Calculated properties

BuSH adsorbed on hydroxylated anatase TiO2(001), with 4.7 terminal OH per nm² (coverage 0.78 × 10¹⁴ cm⁻², molecular state) was studied in RPBE-D3//r2SCAN+rVV10 (remark: not checked against measurements; the real surface's reconstruction is left out), where its ΔE_ads (negative means binding) equals -0.84 eV. HF/a-SiO2 (2.1 OSiMe3 nm⁻², 2.1 OH nm⁻²) (coverage 0.69 × 10¹⁴ cm⁻², molecular state) was studied in CCSD(T)-corrected RPA+rSE//r2SCAN+rVV10 (remark: not checked against measurements; distant slab atoms move, so it may depend on the cell's size; one small patch, and a learned potential made the glass; the surface is metastable, as it has a lower form), where its ΔE_ads (negative means binding) equals -0.50 eV.